Simulation summary

When CuSnO<sub>2</sub> [P4mm] is calculated with rev-vdW-DF2, the volume is 16.0 Å³/atom.

We ran rev-vdW-DF2 on MoVS<sub>4</sub> [P-6m2] and found that its volume is 17.4 Å³/atom.